Simulation summary

Measurements on ScB2 (P6/mmm) find a work function of 2.9 eV (Richardson constant 4.6 A/cm2K2). DFT-LDA predicts that the AlB2-type scandium diboride (10-11) surface (4.3 Å film) has a vacuum work function of 3.9 eV.
HISS predicts that the BaCuBi (110) surface (#109) (5.0 Å film) has an ionization potential of 3.9 eV.